crystal  space group  system  method  remark  result
orthorhombic SnZnAg2S2Se2  Fmm2, No. 42  -  DFT (r2SCAN)  -  softest optical mode frequency at q = 0 (negative if unstable) 35.44 1/cm
PbSe2  I4/mcm  at 1 GPa  DFT (LDA)  -  softest optical mode frequency at q = 0 (negative if unstable) -50.48 1/cm
tetragonal Na6S2Se  I4/mmm, No. 139  -  DFT (PBEsol)  -  softest optical mode frequency at q = 0 (negative if unstable) 81.04 1/cm; mean clamped-ion dielectric constant 3.696; mean κ_lat (T = 300 K) 3.151 W/(m·K); phonon thermal conductivity κ_ph in the plane normal to c at 300 K 3.506 W/(m·K); κ_L,c(300 K) 2.441 W/(m·K); direction-averaged lattice contribution to the thermal conductivity at 300 K with every element isotopically pure 3.167 W/(m·K)
monoclinic MgAg2Al2 intermetallic  C2/m, No. 12  P = 3 GPa  DFT (r2SCAN)  -  softest optical mode frequency at q = 0 (negative if unstable) 69.29 1/cm
tetragonal IrLaGeN  P4/nmm, No. 129  -  DFT (PBEsol)  -  softest optical mode frequency at q = 0 (negative if unstable) 77.01 1/cm
cubic FeIr7 intermetallic  Fm-3m, No. 225  P = 20 GPa  DFT (PBEsol)  not the ground state  softest optical mode frequency at q = 0 (negative if unstable) 100.3 1/cm
3R-NbSe2  -  -1% uniaxial deformation along [11-20]  rVV10  -  softest optical mode frequency at q = 0 (negative if unstable) 123.2 1/cm
tetragonal ordered Ga0.8Al0.2Sb  I-4, No. 82  -  DFT (r2SCAN)  -  softest optical mode frequency at q = 0 (negative if unstable) 72.46 1/cm; mean κ_lat (T = 300 K) 37.84 W/(m·K); phonon thermal conductivity κ_ph in the plane normal to c at 300 K 37.65 W/(m·K); κ_L,c(300 K) 38.24 W/(m·K); direction-averaged lattice contribution to the thermal conductivity at 300 K with every element isotopically pure 38.62 W/(m·K)
TiAl3-type InPd3  I4/mmm, No. 139  +2.25% uniaxial deformation along [110]  DFT (PBEsol)  -  softest optical mode frequency at q = 0 (negative if unstable) 137.3 1/cm
In5P3As2  C2  -  PET-OMAD-S (machine-learned potential)  -  softest optical mode frequency at q = 0 (negative if unstable) 64.68 1/cm
tetragonal rubidium potassium technetium oxide Rb2KTcO4  I-4, No. 82  P = 10 GPa  DFT (PBEsol)  -  softest optical mode frequency at q = 0 (negative if unstable) 81.06 1/cm
cubic scandium indium sulfide Sc3InS  Pm-3m, No. 221  -  DFT (PBEsol)  -  softest optical mode frequency at q = 0 (negative if unstable) 89.56 1/cm